Simulation summary

Na2ZrI6 (P-31m) / DFT (r2SCAN) / mass density: 4.29 g cm⁻³ / decomposition energy (negative if stable): 50 meV atom⁻¹ / atomisation energy per atom: 2.93 eV per atom
trigonal Nb6C5 (P3_112, no. 151) / DFT (r2SCAN) / mass density: 7.62 g cm⁻³ / decomposition energy (negative if stable): -21 meV atom⁻¹ / atomisation energy per atom: 7.67 eV per atom / density of states at the Fermi level: 0.32 per eV per atom
monoclinic MgPH (C2, no. 5) / r2SCAN+rVV10 / mass density: 1.82 g cm⁻³ / decomposition energy (negative if stable): 29 meV atom⁻¹ / atomisation energy per atom: 3.02 eV per atom
LiBaBi (P63/mmc) / r2SCAN+rVV10 / mass density: 5.92 g cm⁻³ / decomposition energy (negative if stable): -70 meV atom⁻¹ / atomisation energy per atom: 3.17 eV per atom
tetragonal Na4IrGe (I422, no. 97) / DFT (r2SCAN) / mass density: 4.23 g cm⁻³ / decomposition energy (negative if stable): 133 meV atom⁻¹ / density of states at the Fermi level: 0.20 per eV per atom
orthorhombic GeAs2S (Pmn2_1, no. 31) / r2SCAN+rVV10 / mass density: 4.72 g cm⁻³ / decomposition energy (negative if stable): 53 meV atom⁻¹ / atomisation energy per atom: 3.45 eV per atom
orthorhombic Hg2SbBr (Pmma, no. 51) / r2SCAN+D4 / mass density: 7.16 g cm⁻³ / decomposition energy (negative if stable): 36 meV atom⁻¹
K2LiVO4 (I-4) / DFT (r2SCAN) / mass density: 2.77 g cm⁻³ / decomposition energy (negative if stable): 28 meV atom⁻¹ / atomisation energy per atom: 4.84 eV per atom
PdBi2 (I4/mmm) / DFT-PBE / mass density: 11.39 g cm⁻³ / decomposition energy (negative if stable): 29 meV atom⁻¹ / atomisation energy per atom: 3.13 eV per atom / density of states at the Fermi level: 0.45 per eV per atom [experiment: density = 11.87 g/cm³ (β, X-ray density)]
orthorhombic BaPbTi2O6 (Amm2, no. 38) / DFT (r2SCAN) / mass density: 6.83 g cm⁻³ / atomisation energy per atom: 6.10 eV per atom
monoclinic (NH4)3Si4H8Cl3 (P2, no. 3) / r2SCAN+rVV10 / mass density: 1.40 g cm⁻³ / decomposition energy (negative if stable): 33 meV atom⁻¹ / atomisation energy per atom: 3.21 eV per atom
cubic indium monophosphide (F-43m, no. 216) / DFT (r2SCAN) / mass density: 4.70 g cm⁻³ / decomposition energy (negative if stable): -281 meV atom⁻¹ / atomisation energy per atom: 3.27 eV per atom [experiment: density = 4.8 g/cm³ (given as specific gravity), cohesive energy = 3.36 eV per atom (zincblende)]
hexagonal Li7B2 (P-6m2, no. 187) / DFT (r2SCAN) / mass density: 0.78 g cm⁻³ / decomposition energy (negative if stable): 34 meV atom⁻¹ / atomisation energy per atom: 2.68 eV per atom / density of states at the Fermi level: 0.34 per eV per atom
KGeAs (R3m) / r2SCAN+rVV10 / mass density: 3.84 g cm⁻³ / decomposition energy (negative if stable): 26 meV atom⁻¹ / atomisation energy per atom: 3.08 eV per atom
rhombohedral SrMgSn2O6 (R3, no. 146) / DFT (r2SCAN) / mass density: 5.82 g cm⁻³ / decomposition energy (negative if stable): 61 meV atom⁻¹ / atomisation energy per atom: 5.05 eV per atom
rhombohedral Li2GeTeO6 (R3, no. 146), ISPIN = 1 / DFT (r2SCAN) / mass density: 5.50 g cm⁻³ / atomisation energy per atom: 4.32 eV per atom